{"compound": "an N vacancy with added F near the interface of Al2SiO5 on GaN(0001)", "system": "0.8 Å into the GaN from interface 2, the N face, (000-1), of GaN against Al2SiO5", "method": "hybrid DFT (HSE06)", "remark": "one site in one model; includes a wider rearrangement of the stack; not checked against measurements", "F binding energy, EF at the valence band top of GaN, reference interstitial F 5.1 Å into GaN, positive when bound [eV]": 6.62, "F trapping energy relative to the F interstitial 5.1 Å into GaN (positive = bound), EF at the gap center of GaN [eV]": 4.91}